* rhombohedral Np3URb3S8 in R-3m: r2SCAN+rVV10 nearest neighbours (U–S) 2.74 Å, nearest neighbours (Np–S) 2.81 Å, nearest neighbours (Rb–S) 3.34 Å